Q: What does r²SCAN give for Ca2AlSi2 (Immm)?
A: The V$_{zz}$ at the Ca nucleus is -0.66 ×10²¹ V/m², the asymmetry parameter of the electric field gradient at Ca is 0.25, the Ca quadrupolar coupling constant C$_Q$ (absolute value) is 0.647 MHz, the highest-frequency Ca NQR line is 0.138 MHz, the V$_{zz}$ at the Al nucleus is -0.77 ×10²¹ V/m² and the asymmetry parameter of the electric field gradient at Al is 0.37.

Q: What does r²SCAN give for Co2GeAs (P21/c)?
A: The V$_{zz}$ at the Ge nucleus is 7.93 ×10²¹ V/m², the asymmetry parameter of the electric field gradient at Ge is 0.93, the Ge quadrupolar coupling constant C$_Q$ (absolute value) is 37.6 MHz, the highest-frequency Ge NQR line is 5.80 MHz, the V$_{zz}$ at the As nucleus is -9.16 ×10²¹ V/m² and the asymmetry parameter of the electric field gradient at As is 0.66.

Task: estimate the r2SCAN+U result for CsNaNpBr$_6$ (P$\bar{3}$1c, #163).
Answer: Na quadrupolar coupling constant C$_Q$ (absolute value) 0.262 MHz, highest-frequency Na NQR line 0.131 MHz, V$_{zz}$ at the Br nucleus 11.6 ×10²¹ V/m², asymmetry parameter of the electric field gradient at Br 0.39, Br quadrupolar coupling constant C$_Q$ (absolute value) 86.6 MHz and highest-frequency Br NQR line 44.4 MHz

Q: What does r²SCAN give for Sr2(OH)2BrCl (P3m1)?
A: The formation energy relative to the convex hull is 1 meV/atom, the cohesive energy is 4.35 eV atom⁻¹ and the crystal density is 3.48 g/cm^3.